{"formula": "Al5SiAs2Sb4", "sg": "P1, #1", "case": "dopants close together", "xc": "PBEsol", "remark": "doubtful: the reference from which the result counts may be unsound", "pair association energy (negative favors association) [eV]": 0.022}
{"formula": "Al4PbV7C4", "sg": "P-6m2, #187", "case": "middle dopant–dopant configuration", "xc": "PBEsol", "remark": "doubtful", "pair association energy (negative favors association) [eV]": 0.229}
{"formula": "Ta9As2Te16", "sg": "P1, #1", "case": "dopants on mutually distant sites", "xc": "HSE06+D3(BJ)", "remark": "doubtful: it includes the strain energy of another functional's geometry", "pair association energy (negative favors association) [eV]": 0.000}
{"formula": "Be6Nb8V", "sg": "P4/mbm", "case": "middle pair", "xc": "PET-OMAD-S (machine-learned potential)", "pair association energy (negative favors association) [eV]": 0.001}
{"formula": "Ag5SnP2Se8", "sg": "P1", "case": "close pair", "xc": "LDA", "remark": "doubtful: it includes the strain energy of another functional's geometry", "pair association energy (negative favors association) [eV]": -0.215}
{"formula": "AgCu7Sr2As4", "sg": "Cc, #9", "case": "dopants on mutually distant sites", "xc": "SOGGA11", "remark": "doubtful: it includes the strain energy of another functional's geometry", "pair association energy (negative favors association) [eV]": 0.025}
{"formula": "Sn4Nb2S6Se5Cl", "sg": "P3m1, #156", "case": "dopants on mutually distant sites", "xc": "PET-MAD-S 1.6 (machine-learned potential)", "remark": "doubtful: it includes the strain energy of another functional's geometry", "pair association energy (negative favors association) [eV]": 0.640}
{"formula": "Mg2Ba4AsO5", "sg": "P1, #1", "case": "dopants on mutually distant sites", "xc": "PET-OMat-S (machine-learned potential)", "pair association energy (negative favors association) [eV]": -2.637}
{"formula": "AgZn8Se9", "sg": "P1, #1", "case": "dopants close together", "xc": "r2SCAN+D3(BJ)-ATM", "pair association energy (negative favors association) [eV]": -0.225}
{"formula": "In2Cs4SeCl9", "sg": "I4/mmm, #139", "case": "middle dopant–dopant configuration", "xc": "PET-OMat-S (machine-learned potential)", "pair association energy (negative favors association) [eV]": 0.060}
{"formula": "Ta5CdS12", "sg": "P3", "case": "far pair", "xc": "rVV10", "remark": "doubtful: the cells may differ in a second way, such as a distortion that only some of them made, so their differences needn't come from the stated change", "pair association energy (negative favors association) [eV]": -1.095}
{"formula": "W4Sn2TeS7Se4", "sg": "P1", "case": "far pair", "xc": "r2SCAN+SOC", "remark": "doubtful: it includes the strain energy of another functional's geometry", "pair association energy (negative favors association) [eV]": 0.245}
{"formula": "Ti4In9Hg", "sg": "Pm", "case": "middle pair", "xc": "PET-MAD-S 1.6 (machine-learned potential)", "pair association energy (negative favors association) [eV]": 0.049}
{"formula": "Ir7CdV8", "sg": "Fmmm, #69", "case": "dopants close together", "xc": "r2SCAN", "remark": "doubtful", "pair association energy (negative favors association) [eV]": 0.059}
{"formula": "Pb2Al16Ga9P18As9", "sg": "Imm2, #44", "case": "middle dopant–dopant configuration", "xc": "PET-OMat-S (machine-learned potential)", "remark": "doubtful: the cell, or its vacuum, may be too small for this result", "pair association energy (negative favors association) [eV]": 0.141}
{"formula": "Sn7ZrPt8", "sg": "Pmm2, #25", "case": "middle dopant–dopant configuration", "xc": "CHGNet 0.3.0 (machine-learned potential)", "pair association energy (negative favors association) [eV]": 0.036}